{"compound": "hexagonal WSe2", "space_group": "#187", "method": "r2SCAN and r2SCAN+rVV10", "highest infrared-active longitudinal optical mode frequency [cm^-1]": 309}